When monoclinic MgZnSe2 [Cm, No. 8] is calculated with r²SCAN+rVV10, the elastic constant (C46) is 7.1 GPa.
When Zr2InC MAX phase [P63/mmc] is calculated with r2SCAN, the elastic constant (C11) is 265 GPa, the elastic constant (C12) is 66.1 GPa, the elastic constant (C13) is 62.3 GPa, the elastic constant (C33) is 232 GPa and the elastic constant (C44) is 78.7 GPa.
We ran r2SCAN on orthorhombic GdCoB4 [Pbam, No. 55] and found that its elastic constant (C44) is 148 GPa, its elastic constant (C55) is 154 GPa and its elastic constant (C66) is 219 GPa.
When triclinic C15H14N2O [P-1, No. 2] is calculated with r²SCAN+rVV10, the elastic constant (C44) is 2.9 GPa, the elastic constant (C55) is 5.7 GPa, the elastic constant (C66) is 9.1 GPa, the elastic constant (C14) is 0.2 GPa, the elastic constant (C15) is -0.3 GPa and the elastic constant (C16) is -1.6 GPa.
When tetragonal Ti2TaMn3 [P4/mmm, No. 123] is calculated with r2SCAN, the elastic constant (C11) is 307 GPa, the elastic constant (C12) is 54.4 GPa, the elastic constant (C13) is 64.9 GPa, the elastic constant (C33) is 261 GPa, the elastic constant (C44) is 68.1 GPa and the elastic constant (C66) is 66.6 GPa.
When rhombohedral Ni2IrPdAl4 [R-3m, No. 166] is calculated with r2SCAN, the elastic constant (C11) is 317 GPa, the elastic constant (C12) is 140 GPa, the elastic constant (C13) is 114 GPa, the elastic constant (C33) is 333 GPa, the elastic constant (C44) is 64.9 GPa and the elastic constant (C14) is -35.3 GPa.
We ran r²SCAN+rVV10 on Cs2HfI6 [Fm-3m] and found that its elastic constant (C11) is 20.5 GPa, its elastic constant (C12) is 10.6 GPa and its elastic constant (C44) is 10.4 GPa.
When triclinic C16H10N2OS [P-1, No. 2] is calculated with r²SCAN+rVV10, the elastic constant (C11) is 22.8 GPa, the elastic constant (C12) is 9.8 GPa, the elastic constant (C13) is 11.9 GPa, the elastic constant (C22) is 19.5 GPa, the elastic constant (C23) is 9.3 GPa and the elastic constant (C33) is 16.1 GPa.
We ran r2SCAN on monoclinic Rh3Pt7 [C2/m, No. 12] and found that its elastic constant (C46) is 0.4 GPa.
When orthorhombic ZrIr5 [Cmmm, No. 65] is calculated with r2SCAN, the elastic constant (C44) is 218 GPa, the elastic constant (C55) is 212 GPa and the elastic constant (C66) is 193 GPa.
We ran r2SCAN on tetragonal La2YCu [P4mm, No. 99] and found that its elastic constant (C11) is 75.0 GPa, its elastic constant (C12) is 16.9 GPa, its elastic constant (C13) is 26.4 GPa, its elastic constant (C33) is 62.3 GPa, its elastic constant (C44) is 26.7 GPa and its elastic constant (C66) is 19.2 GPa.
When monoclinic Sr3Ge2As4 [P2_1/c, No. 14] is calculated with r²SCAN+rVV10, the elastic constant (C11) is 86.2 GPa, the elastic constant (C12) is 22.8 GPa, the elastic constant (C13) is 33.9 GPa, the elastic constant (C22) is 88.0 GPa, the elastic constant (C23) is 33.9 GPa and the elastic constant (C33) is 83.5 GPa.
When trigonal Ac2PH2Cl [P-3m1, No. 164] is calculated with r2SCAN, the elastic constant (C11) is 132 GPa, the elastic constant (C12) is 35.1 GPa, the elastic constant (C13) is 32.0 GPa, the elastic constant (C33) is 66.1 GPa, the elastic constant (C44) is 39.4 GPa and the elastic constant (C14) is -8.9 GPa.
When monoclinic Sc8HfZr2 [C2/m, No. 12] is calculated with r2SCAN, the elastic constant (C44) is 41.3 GPa, the elastic constant (C55) is 20.7 GPa, the elastic constant (C66) is 43.7 GPa, the elastic constant (C15) is -9.0 GPa, the elastic constant (C25) is -0.8 GPa and the elastic constant (C35) is 9.0 GPa.
We ran r2SCAN on orthorhombic Co5Ir3 [Cmmm, No. 65] and found that its elastic constant (C11) is 322 GPa, its elastic constant (C12) is 194 GPa, its elastic constant (C13) is 197 GPa, its elastic constant (C22) is 342 GPa, its elastic constant (C23) is 187 GPa and its elastic constant (C33) is 338 GPa.
When monoclinic Ca3Pt3Ga8 [C2/m, No. 12] is calculated with r2SCAN, the elastic constant (C44) is 49.2 GPa, the elastic constant (C55) is 33.8 GPa, the elastic constant (C66) is 32.5 GPa, the elastic constant (C15) is -5.2 GPa, the elastic constant (C25) is -22.2 GPa and the elastic constant (C35) is 9.7 GPa.